Calculated properties

SevenNet-l3i5 (machine-learned potential) predicts that Rb2N2O3Se3 in Pm has a highest Γ-point phonon frequency of the simulation cell of 1474 cm-1.

r²SCAN gives Si<sub>2</sub>CGe in R3m, #160 a mean density of states in a window of roughly ±0.2 eV centred on E<sub>F</sub> of 0.202 states/eV per atom and a mean carrier speed at the Fermi energy of 7.958 10⁵ m/s.

PBE+D3 predicts that Ga<sub>2</sub>TeSe in P-6m2, #187 (remark: doubtful: it includes the strain energy of another functional's geometry) has an E<sub>f</sub> of -0.48 eV/atom.

PBEsol gives Vac<sub>Sn</sub><sup>×</sup> in A15 Nb<sub>3</sub>Sn (32-atom host supercell) (remark: doubtful: the average over energy may be far from the value at the Fermi level itself, and can even change the other way) a mean density of states in a window of roughly ±0.4 eV centred on E<sub>F</sub> of 1.177 states/eV per atom.